Calculated properties

[ωB97X-D3(BJ)] gaseous SO2(OH), name: hydroxodioxosulfur: shortest S-O distance (center to ligand) = 1.435 Å, longest S-O distance (center to ligand) = 1.611 Å, smallest O-S-O angle = 106 degrees, largest O-S-O angle = 123 degrees
[ωB97X-D3(BJ)] gaseous SO2Br⁺, singlet, rearranged, cation of: bromodioxosulfur: shortest S-O distance = 1.407 Å, S-Br distance = 2.986 Å
[ωB97X-D3(BJ)] gaseous S(OH)(OiPr)⁺, doublet, cation of: hydroxo(isopropoxo)sulfur: shortest S-O distance (center to ligand) = 1.512 Å, longest S-O distance (center to ligand) = 1.581 Å, O-S-O angle = 103 degrees
[ωB97X-D3(BJ)] gaseous S(OH)(OEt)⁺, doublet, cation of: ethoxo(hydroxo)sulfur: shortest S-O distance (center to ligand) = 1.517 Å, longest S-O distance (center to ligand) = 1.578 Å, O-S-O angle = 103 degrees
[ωB97X-D3(BJ)] gaseous SO3⁺, doublet, cation of: sulfur trioxide: shortest S-O distance (center to ligand) = 1.397 Å, longest S-O distance (center to ligand) = 1.488 Å, smallest O-S-O angle = 114 degrees, largest O-S-O angle = 133 degrees